Calculated properties

With PBEsol, for the best-conducting or the mean polarisation, we obtain for Tb3PS2 (Immm, #71) (wavelength: 555, thickness: 200) a lowest plasmon resonance energy (max-conductivity or avg. polarization) of 2.00 eV.